First-principles data

- GaInSeS2 [P-3m1]: G0W0@r2SCAN calculated band gap by G0W0 2.23 eV
- AlAu4S2 [P-3]: r²SCAN density 11.74 g/cm³, energy above competing phases 132 meV/atom, cohesive energy 3.67 eV/atom, states at Fermi level 0.27 per eV per atom
- HfSnN2 [R-3m]: HSE calculated least direct gap 1.14 eV, calculated band gap with spin-orbit coupling 0.08 eV
- W3TaHf2 [P-3m1], (11-20) surface plane: r²SCAN work function 4.7 eV